DFT results

CrTiF5 (C2/c) (transition: Curie) was studied in r2SCAN fit to orders, where its paramagnetic Curie temperature θ_p by total-energy mapping of magnetic orders equals 44 K. In the lab, it shows a Curie-Weiss temperature of -78 K (magnetic susceptibility). Co3O4 (#82) (transition: Curie) was studied in r2SCAN+U fit to orders, where its paramagnetic Curie temperature θ_p by total-energy mapping of magnetic orders equals -966 K. In the lab, Co3O4 (spinel, Fd-3m) shows a Curie-Weiss temperature of -110 K. Within r2SCAN+U fit to orders, Mn2Lu2O5 (#63) (transition: Néel) is found to have a paramagnetic Curie temperature θ_p by total-energy mapping of magnetic orders of -119 K. FeCrO3 (R-3) (transition: Curie) was studied in r2SCAN+U fit to orders, where its paramagnetic Curie temperature θ_p by total-energy mapping of magnetic orders equals -552 K, its magnon bandwidth from energy mapping equals 96 meV and its magnon stiffness by total-energy mapping analysis equals 471 meV Å². VCsI3 (#194) was studied in r2SCAN+rVV10 fit to orders, where its paramagnetic Curie temperature θ_p by total-energy mapping of magnetic orders equals -367 K. Co2GeO4 (#227) (transition: Néel) was studied in r2SCAN+U fit to orders, where its paramagnetic Curie temperature θ_p by total-energy mapping of magnetic orders equals 48 K. Measurements on Co2GeO4 (Fd-3m) find a Curie-Weiss temperature of 90 K (spinel). Within r2SCAN+U fit to orders, MnK2Cl5 (#123) (transition: Néel) is found to have a paramagnetic Curie temperature θ_p by total-energy mapping of magnetic orders of -211 K, a magnon bandwidth from energy mapping of 27 meV and a spin-wave velocity (total-energy mapping) of 20.6 km/s. Cr2Mn2CoO8 (#44) (transition: Curie) was studied in r2SCAN fit to orders, where its paramagnetic Curie temperature θ_p by total-energy mapping of magnetic orders equals -206 K. Within r2SCAN+U fit to orders, FeOF (#31) is found to have a paramagnetic Curie temperature θ_p by total-energy mapping of magnetic orders of -1204 K. BaMnSbAs (Imm2) (transition: Néel) was studied in r2SCAN fit to orders, where its paramagnetic Curie temperature θ_p by total-energy mapping of magnetic orders equals -2021 K, its magnon bandwidth from energy mapping equals 119 meV and its spin-wave velocity (total-energy mapping) equals 38.6 km/s. NiSr2PoO6 (#14) (transition: Néel) was studied in r2SCAN+U fit to orders, where its paramagnetic Curie temperature θ_p by total-energy mapping of magnetic orders equals -198 K, its magnon bandwidth from energy mapping equals 44 meV and its spin-wave velocity (total-energy mapping) equals 26.9 km/s. Mn3Li2O7 (#12) (transition: Néel) was studied in r2SCAN+U fit to orders, where its paramagnetic Curie temperature θ_p by total-energy mapping of magnetic orders equals 26 K, its magnon bandwidth from energy mapping equals 49 meV and its spin-wave velocity (total-energy mapping) equals 4.3 km/s. Within r2SCAN fit to orders, Cr2LiF6 (#7) (transition: Curie) is found to have a paramagnetic Curie temperature θ_p by total-energy mapping of magnetic orders of 165 K, a magnon bandwidth from energy mapping of 53 meV and a magnon stiffness by total-energy mapping analysis of 31 meV Å². FeCsO2 (#46) (transition: Néel) was studied in r2SCAN+rVV10 fit to orders, where its paramagnetic Curie temperature θ_p by total-energy mapping of magnetic orders equals -2207 K, its magnon bandwidth from energy mapping equals 201 meV and its spin-wave velocity (total-energy mapping) equals 65.0 km/s. calcite-type VBO3 (transition: Curie) was studied in r2SCAN fit to orders, where its paramagnetic Curie temperature θ_p by total-energy mapping of magnetic orders equals 122 K, its magnon bandwidth from energy mapping equals 68 meV and its magnon stiffness by total-energy mapping analysis equals 64 meV Å². VClF2 (Cc) (transition: Curie) was studied in r2SCAN+U fit to orders, where its paramagnetic Curie temperature θ_p by total-energy mapping of magnetic orders equals 83 K, its magnon bandwidth from energy mapping equals 43 meV and its magnon stiffness by total-energy mapping analysis equals 37 meV Å². Within r2SCAN fit to orders, Mo2MnO7 (#148) (transition: Néel) is found to have a paramagnetic Curie temperature θ_p by total-energy mapping of magnetic orders of -59 K. CuMn2RbAs2 (#139) (transition: Néel) was studied in r2SCAN+rVV10 fit to orders, where its paramagnetic Curie temperature θ_p by total-energy mapping of magnetic orders equals -2052 K, its magnon bandwidth from energy mapping equals 140 meV and its spin-wave velocity (total-energy mapping) equals 43.0 km/s. PdHgRb2F6 (#14) (transition: Néel) was studied in r2SCAN fit to orders, where its paramagnetic Curie temperature θ_p by total-energy mapping of magnetic orders equals -296 K, its magnon bandwidth from energy mapping equals 57 meV and its spin-wave velocity (total-energy mapping) equals 38.2 km/s. MnB2O4 (#82) (transition: Néel) was studied in r2SCAN+U fit to orders, where its paramagnetic Curie temperature θ_p by total-energy mapping of magnetic orders equals -65 K, its magnon bandwidth from energy mapping equals 6 meV and its spin-wave velocity (total-energy mapping) equals 2.7 km/s. Within r2SCAN+U fit to orders, RbCo(SeO4)2 (P-3) is found to have a paramagnetic Curie temperature θ_p by total-energy mapping of magnetic orders of 18 K. VNiRb2Cl6 (#225) (transition: Curie) was studied in r2SCAN+U fit to orders, where its paramagnetic Curie temperature θ_p by total-energy mapping of magnetic orders equals 129 K, its magnon bandwidth from energy mapping equals 60 meV and its magnon stiffness by total-energy mapping analysis equals 118 meV Å². MnNiF4 (#13) (transition: Curie) was studied in r2SCAN+U fit to orders, where its paramagnetic Curie temperature θ_p by total-energy mapping of magnetic orders equals -69 K, its magnon bandwidth from energy mapping equals 26 meV and its magnon stiffness by total-energy mapping analysis equals 75 meV Å². MnFeBO6C (#13) (transition: Néel) was studied in r2SCAN+U fit to orders, where its paramagnetic Curie temperature θ_p by total-energy mapping of magnetic orders equals -351 K, its magnon bandwidth from energy mapping equals 39 meV and its spin-wave velocity (total-energy mapping) equals 11.6 km/s. Within r2SCAN+U fit to orders, Ni2AsO4F (#141) (transition: Néel) is found to have a paramagnetic Curie temperature θ_p by total-energy mapping of magnetic orders of -35 K, a magnon bandwidth from energy mapping of 13 meV and a spin-wave velocity (total-energy mapping) of 4.2 km/s. Within r2SCAN+U fit to orders, MoCuK2F6 (#164) (transition: Néel) is found to have a paramagnetic Curie temperature θ_p by total-energy mapping of magnetic orders of -21 K. Within r2SCAN+U fit to orders, ReVCl6 (#149) is found to have a paramagnetic Curie temperature θ_p by total-energy mapping of magnetic orders of -264 K and a mean-field Néel temperature T_N from energy mapping of 231 K.